| Crystal | Symmetry | Functional | DOS at E_F [per eV per atom] |
|---|---|---|---|
| monoclinic Ba₂Au₃In₂ | #12 | DFT-r2SCAN | 0.43 |
| monoclinic Sr₃Au₄As₂ | #12 | r2SCAN+rVV10 | 0.19 |